First-principles data

Si hopping along Si⁰-Si²⁺-O at a Si(001)/SiO2 interface, model B (entry 46: Si-Si 2.34 Å, Si-O-Si 150°) at +1.4% strain by r²SCAN (VASP, relaxed, arrangements: 3) -> formation energy E_f relative to the atom in bulk crystalline Si 4.43 eV